Computed values

We ran GGA-PBEsol on substitutional W on the vanadium site in Heusler VNi<sub>2</sub>Ga (1 in 8) and found that its DOS near E<sub>F</sub> (about ±0.4 eV) is 1.000 states/eV per atom.